Calculated properties

Formula, Symmetry, System, Functional, Remark, Result, experiment
elementary step SiH2Cl2* → SiHCl2* + H* over Co/Si-terminated CoSi(100) with 20.5 Co adatoms per nm², -, simulation cell of 1.17 nm² in the surface plane, RPBE//rev-vdW-DF2, the saddle is mainly another motion than the bond's breaking; it binds differently on the clean surface; further bonds break past the saddle, difference in gas-referenced transition-state energy between the covered and clean surfaces (covered − clean) 0.76 eV, -
the reaction SiHF3* → SiHF2* + F* on Mo(110), -, -, r2SCAN+rVV10//rev-vdW-DF2, not checked against measurements, "reaction energy relative to isolated adsorbed species, without coadsorbate interactions -1.42 eV", -
Fe2P-type dipalladium silicide, -, -, r2SCAN, -, lattice constant a 6.4716 Å; length of lattice vector c 3.501 Å, a = 6.5 Å (Fe2P type)
single interstitial La atom in a-Ta2O5, -, "charge state q = +3, arithmetic mean over cells", DD-PBE0 on r2SCAN geometries, not checked against measurements; a learned potential made the glass; a lower path may be missing, barrier to diffuse 10 Å from its lowest-energy site 3.41 eV, -
4H-carborundum, "P6_3mc, No. 186", "Hf replacing C (Hf_C), Wyckoff 2b, 4 × Si at ⟨d⟩ = 1.88 Å, all Δμ = 0 relative to the elements", r2SCAN with HSE06 band edges, not converged with the cell's size; not checked against measurements, formation energy ΔEf with the Fermi level at the center of the bandgap 8.66 eV; stable charge state q at midgap EF 2 e, -
"Sn substituting for Ga, with H added, near the a-SiO2/a-InGaZnO4 interface", -, "a-InGaZnO4 side of interface 1, d = 6.3 Å", HSE06, one site in one model; an unsure charge correction; not checked against measurements, "binding energy relative to interstitial H 6.0 Å into amorphous InGaZnO4, bound positive, Fermi level at the amorphous InGaZnO4 valence band edge -0.12 eV; H binding energy relative to interstitial H 6.0 Å into a-InGaZnO4, positive if bound, EF at midgap of a-InGaZnO4 -0.12 eV; E_bind (> 0 if bound) relative to interstitial H 6.0 Å into amorphous InGaZnO4, EF at CBM (a-InGaZnO4) -0.12 eV", -
neutral Si–N hydrolysis of Si(OH)3-NHSi(OH)3 (Si3N4 cluster model) in water, -, "in pure water, 3 extra waters treated explicitly, associative pathway other than the most favorable one found", ωB97M-V/C-PCM//B3LYP-D4, this method missed its lab check; ωB97M-V's Si-N barriers are far below those from measured etch rates, "overall free-energy barrier ΔG‡ (25 °C, largest climb from the reactants or any earlier minimum) 88.0 kJ mol⁻¹", -
HF2⁻-mediated Si–N bond scission in the SiCN model cluster Si(CH2SiH3)(OH)2-NHSiH3 in water, -, "3 additional explicit water molecules, 1 M etchant, associative mechanism", LC-ωPBE-D3(BJ)/SMD//B3LYP-D4, this method missed its lab check; ωB97M-V's Si-N barriers are far below those from measured etch rates, "overall free-energy barrier ΔG‡ (25 °C, largest climb from the reactants or any earlier minimum) 67.8 kJ mol⁻¹; log10 of the Eyring rate constant per bond (s⁻¹) at 25 °C and 1 M etchant 0.9", -